Computed values

Cu3PS4 (Pmn21, orthorhombic) was studied in r2SCAN+rVV10, where its average electron effective mass equals 0.85 m_0.